Calculated properties

When B substituting for Si at the coincidence interface of C54 TiSi2(001) with Si-terminated 3C-SiC(111) (one solute atom per 0.59 nm², matched at 3:7 surface cells, rotated by 10.7°, SiC strained by 1.6% and 1%, with a the shortest axis and c the longest) is calculated with GGA-PBEsol (remark: not checked against measurements; an idealized interface, with no sites tried inside the SiC), the minimum segregation energy over all sites, relative to a substitutional site in bulk TiSi2 (negative if bound) is -0.73 eV.

When boron substituted for silicon at the (101) twin boundary in C54-structured TiSi2 (substituting for Si 2.0 Å from the boundary plane, one solute atom per 0.80 nm², with a the shortest axis and c the longest) is calculated with r²SCAN (remark: not checked against measurements), the segregation energy E_seg (zero: solute substituting in bulk TiSi2, negative: bound) is -0.31 eV.

We ran r²SCAN on Si substituting for Ti at the metastable form of the coincidence interface of C54 TiSi2(001) with N-terminated TiN(111) (substituting on the most compressed Ti site, one antisite atom per 1.38 nm², matched at 7:19 surface cells, rotated by 4.2°, TiN strained by -3.1% and -3.6%, with a the shortest axis and c the longest) (remark: not checked against measurements; an idealized interface, with no sites tried inside the TiN; the clean interface may be only metastable) and found that its segregation energy E_seg (zero: solute substituting in bulk TiSi2, negative: bound) is -1.62 eV.

We ran r²SCAN on B substituting for Si at the coincidence interface of C54 TiSi2(001) with Ta-terminated WC-type TaN(0001) (one solute atom per 1.38 nm², matched at 7:19 surface cells, rotated by 4.2°, TaN strained by -1.2% and -1.8%, with a the shortest axis and c the longest) (remark: not checked against measurements; an idealized interface, with no sites tried inside the TaN; the host has moments that may be an artifact) and found that its minimum segregation energy over all sites, relative to a substitutional site in bulk TiSi2 (negative if bound) is -1.32 eV.